DFT results

[r2SCAN+SOC] triclinic Ba2LaGaTe5 (P-1, No. 2): energy separation of the spin-split valence bands = 0.00 meV, valence-band linear Rashba/Dresselhaus spin-splitting coefficient = 0.00 eV Å, spin splitting of the conduction band = 0.00 meV, spin-splitting coefficient α for conduction electrons = 0.00 eV Å
[r2SCAN+rVV10] C10H10O6 (P-1): distance between the nearest hydrogen and oxygen atoms = 0.99 Å, distance between the nearest carbon and hydrogen atoms = 1.08 Å, distance between the nearest carbon and oxygen atoms = 1.21 Å